DD-RSH-CAM run on BiSbTe3 in P2/m, Mn on Bi's site, an ordered alloy (remark: this charge state isn't settled) finished: shortest Mn–Te separation, defect charge -1 = 2.94 angstrom, off-center displacement of Mn (charge state -1) = 0.13 angstrom